Simulation summary

AlN (aluminum nitride), Ge–Be defect pair (GeAl–BeAl), charge -1, spin 1/2, about Cs symmetry, nucleus: N with 1 Be at 1.79 Å, 2 Al at 1.89 Å and 1 Ge at 1.95 Å, 1.95 Å from the atom with the most spin / HSE06 (remark: this charge is never the stable one) / principal ¹⁴N hyperfine value (smallest in size) 50.7 MHz / principal ¹⁴N hyperfine value (middle in size) 50.9 MHz / principal ¹⁴N hyperfine value (largest in size) 70.8 MHz / core-polarization part of the isotropic ¹⁴N hyperfine coupling -5.79 MHz
surface of amorphous HfO2, initially bare, with 2.5 HF per nm² added, recoil ejection of OH from the surface, kick along the outward normal to the group OH as a whole, which has 3 O-Hf bonds to the surface and whose O lies 1.76 Å below the highest atom, 1.19 nm² cell at 0 K / HSE06 on r²SCAN geometries (remark: not checked against measurements; a learned potential made the glass) / frozen-atom removal energy (to take neutral OH far away with every atom frozen) 6.15 eV
rearranged form of fluorinated wurtzite ZnO(10-10), with F, recoil ejection of Zn from the surface, kick along the outward normal to the Zn atom, which has 4 Zn-F and 1 Zn-O bonds to the surface and lies 1.34 Å below the highest atom, 1.34 nm² cell at 0 K, one trajectory after a recoil of 4.854 eV / r²SCAN molecular dynamics (remark: may be off, as the trajectory didn't conserve energy well) / angle of its flight from the normal (as the ZnF2 comes clear) 23 degrees / kinetic energy of its lateral motion (as the ZnF2 comes clear) 0.05 eV / kinetic energy of its rotation and vibration (as the ZnF2 comes clear) 0.43 eV / kinetic energy of the slab (as the ZnF2 comes clear) 0.61 eV / largest displacement in the slab (as the ZnF2 comes clear) 0.79 Å
HCl* + O* → OH* + Cl* on the Si-terminated PtSi(011) surface (b < a < c) / optB88-vdW//rev-vdW-DF2 (remark: the same calculation in rev-vdW-DF2 missed its lab check; the surface itself rearranges) / activation barrier from the separately adsorbed reactants 0.37 eV
(OH + H)/Si(100)-(2×1) (one pair per dimer, all OH on one side of the row), O atom (in C3HCoNO4; bonded to N, and to Si of the surface) of reacted Co(CO)3(NO) (turned into C3HCoNO4 (with H from the slab, on Si)), coverage 0.85 per nm² / r²SCAN on r²SCAN+rVV10 geometries (remark: the surface is metastable, as it has a lower form; other products may be lower) / Bader charge of O (ground state) -0.98 e
non-crystalline In-Ga oxide of metal composition In:Ga = 3:1, mean spectrum of 8 random O atoms, defect-free, quenched sample 6, 1 eV broadening, energy scale calibrated to ZnO's measured peak / LAK with a full core hole on r²SCAN geometries (remark: not checked against measurements; a learned potential made the glass) / peak cross-section of the O K-edge absorption (1st of 2 peaks) 0.89 Mb / peak cross-section of the O K-edge absorption (2nd of 2 peaks) 0.69 Mb
Li interstitial in a-Cu50Ta50, relaxed from the largest voids, mean over sites / RPBE on r²SCAN geometries (remark: not checked against measurements; a learned potential made the glass) / solution energy (against bulk Li) 0.56 eV / solution energy at the easiest hop's saddle (against bulk Li) 1.39 eV
clean (100)-oriented TiN surface, surface Ti atom (bonded to 5 N, and to Cl of the adsorbate; 0.1 Å below the adsorbate-free surface's top heavy atom; one of 3 alike) beside intact adsorbed SiMeCl3, coverage 0.86 per nm² / PBEsol ΔSCF on r²SCAN+rVV10 geometries (remark: its lab check passed, but had no case like this; its calibration, in a metal, may not carry over; at best metastable, as a reacted form is lower) / core-level Ti 2p3/2 binding energy (from the Fermi level, calibrated to one measured line) 454.79 eV
solution-phase reaction HOCl + Si(OH)3(GeH3) → HCl + Si(OH)3(OGeH3) (solvent: water), undissociated molecules at 1 mol/L in pure water, no explicit solvent / r²SCAN-D4/SMD//B3LYP-D4 (remark: checked against only a few measurements) / Gibbs energy of reaction at 25 °C -378.7 kJ/mol
the aqueous cleavage of the Si-Ge bond of SiH2(GeH3)-GeH3 (a cluster model of SiGe) by F⁻, 1 further explicit water, etchant at 1 mol/L, associative path / PBE0-D3(BJ)/SMD//B3LYP-D4 (remark: this method missed its lab check; with so few waters the separated reactants lie too high, so the etchant seems too reactive) / Gibbs energy of the product complex relative to the separated reactants (25 °C) -38.1 kJ/mol
clean (111) surface of rhodium, Si atom (in Cl2Si; bonded to 2 Cl, and to 3 Rh of the surface) of reacted SiHCl3 (split into Cl2Si (on Rh), H (on Rh) and Cl (on Rh)), coverage 1.01 per nm² / PBEsol ΔSCF on r²SCAN+rVV10 geometries (remark: not checked against measurements; other products may be lower) / core-level Si 2p3/2 binding-energy shift (relative to Si bonded to H and 3 Cl in gaseous SiHCl3, after adding the adsorbate-free surface's work function) -3.67 eV
amorphous SiO2 with 2.1 OSiMe3/nm² and 2.1 OH/nm², recoil ejection of H from the surface, kick along the outward normal to the H atom, which has 1 H-O bond to the surface and lies 3.80 Å below the highest atom, 1.45 nm² cell at 0 K, one trajectory after a recoil of 8.55 eV / r²SCAN molecular dynamics (remark: a learned potential made the glass) / rise of the H (at 1.36 fs) 0.54 Å / rise of the H (at 2.89 fs) 1.06 Å / rise of the H (at 4.75 fs) 1.57 Å / rise of the H (at 6.94 fs) 2.05 Å / rise of the H (at 9.31 fs) 2.52 Å / rise of the H (at 12.18 fs) 3.04 Å
O vacancy with 2 N in place of 2 O beside it near the interface of orthorhombic Hf0.5Zr0.5O2(100) on amorphous SiO2, 0.7 Å into the orthorhombic Hf0.5Zr0.5O2 from interface 1 / TASK (remark: one site in one model; shallow levels aren't counted; involves a charge at which two N have bonded as N2 or its anion; the defect moves or rebonds away from this site; includes a wider rearrangement of the stack; its depth differs with its charge) / stable charge with the Fermi level at the VBM of orthorhombic Hf0.5Zr0.5O2 6 e / stable charge with the Fermi level at the CBM of orthorhombic Hf0.5Zr0.5O2 0.00 e
gas-phase insertion reaction of GeH2 with Sn(CH3)4 giving Sn(GeH2CH3)(CH3)3 / ωB97M-V//ωB97X-D3(BJ) / Eckart tunneling factor at the highest transition state (100 °C) 1 / Eckart tunneling factor at the highest transition state (200 °C) 1 / Eckart tunneling factor at the highest transition state (300 °C) 1 / Eckart tunneling factor at the highest transition state (400 °C) 1
hydroxylated (0001) slab of hexagonal La2O3 bearing 10.0 OH per square nanometer of surface, reaction O-H* + Ti(NMe2)4 → O-Ti(NMe2)3* + HNMe2 (first ligand exchange), 1.20 nm² cell / rev-vdW-DF2//r²SCAN+rVV10 (remark: not checked against measurements) / adsorption energy before reaction (negative if bound) -1.03 eV / reaction energy (from the separated reactants to the separated products) -1.36 eV / reaction energy (from the separated reactants to the separated products, at the best site found) -1.64 eV / reaction energy (from the separated reactants to the adsorbed products, before desorption) -1.54 eV / desorption energy of the gaseous product 0.17 eV
amorphous hydrogenated silicon carbonitride (a-SiCN:H) containing 21 at.% hydrogen (Si46N32C26H28 model), reaction Si-C + H2 → Si-H + H-C of one molecule with one Si-C bond, at one 1.96 Å bond picked as typical, with the attacked Si bonded to 3 N and 1 C, and the leaving C to 4 Si at angles of 111°, 122° and 127° to the bond / r²SCAN on r²SCAN+rVV10 geometries (remark: barely checked against measurements; the glass is a bond-switching model; other bonds change too; this glass's gap and easiest reactions may be those of defects; probably about 0.2 eV too low, to judge by coupled cluster on molecules) / transition-state energy (relative to the free gas and the empty glass) 2.59 eV / activation barrier (from the molecule's lowest state beside the bond) 2.39 eV
HfZrO4 (hafnium zirconium oxide) (space group Pc), vacancy–Sc defect pair (VO–ScHf), on the O site with 2 Hf + 1 Zr neighbours at a mean 2.11 Å, net spin 1 μB at charge -2 and 0 μB at charge -3, in a metastable form at charge -2 / DD-r²SCAN (remark: the pair isn't bound at some charges; such values missed their lab check) / relaxation energy (charge -2, from the geometry of charge -3) 0.93 eV / Huang Rhys factor (charge -2, from the geometry of charge -3) 35 / effective phonon energy (charge -2, along the -2/-3 configuration coordinate) 20 meV / relaxation energy (charge -3, from the geometry of charge -2) 0.85 eV / Huang Rhys factor (charge -3, from the geometry of charge -2) 27 / effective phonon energy (charge -3, along the -2/-3 configuration coordinate) 24 meV
HfO2 (orthorhombic, Pca21, polar) with 3.12% of the anions replaced by N and 3.12% by H, stress-free, Hf32O60N2H2 cell, single domain, axis 1 the long one and 3 along the polarization as counted from fluorite / LDA (remark: not checked against measurements) / piezoelectric constant e33 -1.17 C/m² / piezoelectric constant e31 -1.13 C/m² / piezoelectric constant e32 -1.26 C/m² / piezoelectric constant e15 -0.16 C/m² / piezoelectric constant e24 0.62 C/m²
clean c(4×4)α-reconstructed GaAs(001) surface, reaction InCH3(g) → InCH3* (adsorption of a growth species), 1.28 nm² cell / RPBE//r²SCAN+rVV10 (remark: not checked against measurements; a bond of the slab itself opens) / adsorption energy (negative if bound) -1.23 eV
Al-site Ag at the [1-10] symmetric tilt Σ3 (111) grain boundary in CsCl-type IrAl, one solute atom per 0.62 nm² / RPBE (remark: not checked against measurements; the fracture surfaces are metastable) / Rice-Wang change in the work of separation per solute atom (negative if embrittling) (solute at its most stable site on either fracture surface) -0.20 eV
β-Si3N4(0001) (θ_F = 6.0 nm⁻², θ_NH = 6.0 nm⁻²), ligand transfer F* + Hacac → acac* + HF, which hands acac to a top Si atom (originally bonded to 3 N and 1 F), 1.50 nm² cell / transition-state theory on ωB97M-V//r²SCAN+rVV10 (remark: r2SCAN+rVV10 missed its lab check on barriers) / log10 of the rate constant of crossing the barrier in s⁻¹ (from the adsorbed state, 150 °C) -10.9 / log10 of the rate constant of crossing the barrier in s⁻¹ (from the adsorbed state, 250 °C) -6.4 / log10 of the rate constant of crossing the barrier in s⁻¹ (from the adsorbed state, 350 °C) -3.3
zinc blende SiC, Si-site Mo (MoSi), net spin 1 μB at charge +1 and 2 μB at charge 0 / HSE06 / mass-weighted displacement ΔQ between the charge states (+1/0) 0.59 amu^½ Å / largest displacement of an atom between the charge states (+1/0) 0.05 Å
gas-phase abstraction Ru(PhEt)(chd) + F → Ru(cyclo[C(CH2CH2)CHCHCHCHCH])(chd) + HF, PhEt: ethylbenzene, chd: 1,3-cyclohexadiene / transition-state theory with Eckart tunneling on PBE0-D3(BJ)//ωB97X-D3(BJ) (remark: not checked against measurements; in ωB97M-V at 300 °C it's limited by collisions, so only an upper bound; overstated, as the saddle lies below the reactants) / log10 of the rate constant in cm³ molecule⁻¹ s⁻¹ (100 °C, high-pressure limit) -9.3 / log10 of the rate constant in cm³ molecule⁻¹ s⁻¹ (200 °C, high-pressure limit) -9.2 / log10 of the rate constant in cm³ molecule⁻¹ s⁻¹ (300 °C, high-pressure limit) -9.2 / log10 of the rate constant in cm³ molecule⁻¹ s⁻¹ (400 °C, high-pressure limit) -9.2
Zr segregant at the N-terminated Ru(0001)/TiN(111) coincidence interface, one solute atom per 1.01 nm², matched at 16:13 surface cells, rotated by 13.9°, TiN strained by 0.3% and 0.3% / r2SCAN (remark: not checked against measurements; an idealized interface, with no sites tried inside the TiN) / free-surface segregation energy from a substitutional site in bulk Ru (negative if bound) (solute on the TiN fracture surface) -3.69 eV